r2SCAN+D3(BJ)-ATM predicts that Cd2Zn5Te7 (space group R3m) has an electron band mass of 0.11 m₀.
PET-OMAD-S (machine-learned potential) predicts that Mg4SeTe3 (space group Cmmm) has a G_VRH of 32.10 GPa, a Hill Young's modulus EH of 79.79 GPa, a νH of 0.243, a longitudinal acoustic velocity (polycrystalline average) of 4.452 km/s, a vt (polycrystal) of 2.595 km/s and an elastic Debye temperature θD of 295.7 K.
r2SCAN meta-GGA predicts that tetragonal CaCu2P4 (space group I4/mmm) has a volume of 17.9 Å3/atom.
PET-MAD-S 1.6+D3(BJ) (machine-learned potential) gives tetragonal Ga7As6P (space group I-4m2) an elastic constant C44 of 54.34 GPa, a νH of 0.240, a calculated Vickers hardness (empirical relation) of 6.367 GPa, a longitudinal acoustic velocity (polycrystalline average) of 4.868 km/s, a vt (polycrystal) of 2.846 km/s and an elastic Debye temperature θD of 335.0 K.
HSE06 hybrid DFT predicts that trigonal BaCdCu2P2 (space group P-3m1) has an incompressibility of 76 GPa.
HSE06 hybrid DFT predicts that tetragonal CsRbGeCl4 (space group I4mm) (+2% uniaxial strain along [110]) has a volume of 33.9 Å3/atom.
BLYP gives orthorhombic titanium orthosilicate (space group Cmmm) (+1.5% shear strain between [010] and [001]) an energy difference ΔE with respect to the unstrained lattice of 0.755 meV/atom and a shearing stress (τ) of 1.662 GPa.
HSE06 hybrid DFT gives Ir2Co5NiGe4 (space group Fmm2) (remark: doubtful: the cell isn't fully relaxed) a volume of 13.4 Å3/atom.
r2SCAN meta-GGA gives zinc-blende beryllium selenide an average lattice thermal conductivity at 300 K of 102.5 W m⁻¹ K⁻¹ and a lattice thermal conductivity (κxx + κyy + κzz)/3 at 300 K with one isotope per element of 247.5 W m⁻¹ K⁻¹.
revTPSS predicts that tetragonal Al5P4As (space group I-4m2) (remark: doubtful) has an electron band mass of 0.31 m₀.
HSE06 hybrid DFT predicts that cubic potassium tetrahydrogallate (space group F-43m) has a theoretical E_gap of 5.85 eV.
vdW-DF-cx predicts that cubic Ti3Sn (space group Pm-3m) (-0.5% uniaxial strain along [111]) has a lowest Γ-point phonon frequency excluding acoustic modes (imaginary reported as negative) of 164.5 1/cm.
DFT (PBEsol) predicts that L10 AuCu (space group P4/mmm) (-1.6% uniaxial strain along [001]) (remark: without LO-TO splitting) has a maximum zone-center phonon frequency (no LO-TO splitting) of 205 1/cm.
PET-OMat-S (machine-learned potential) predicts that Ta2Sn (space group P63/mmc) (remark: without LO-TO splitting) has a maximum zone-center phonon frequency (no LO-TO splitting) of 203 1/cm.
DFT (PBEsol) predicts that tetragonal Mg2ScAu (space group P4mm) has a theoretical E_gap of 0.00 eV.
AK13 predicts that trigonal CaMg2S3 (space group P-3m1) has an average ε∞ of 4.276, a long-wavelength refractive index n∞ averaged over polarisation directions of 2.068 and an optical birefringence (extraordinary minus ordinary) of 0.010.